First-principles data

the gas-phase dissociative ionization e⁻ + InH3(py) → InH3 + pyridine⁺ + 2 e⁻ (py: pyridine) was studied in B2GP-PLYP-D3(BJ)//ωB97X-D3(BJ) (remark: not checked against measurements), where its thermochemical threshold energy at 0 K equals 10.00 eV.
the gas-phase ion-pair formation e⁻ + YH(NHMe)2 → YH(NHMe)⁻ + NHMe⁺ (rearranged) + e⁻ was studied in PBE0-D3(BJ)//ωB97X-D3(BJ) (remark: not checked against measurements), where its thermochemical threshold energy at 0 K equals 9.16 eV.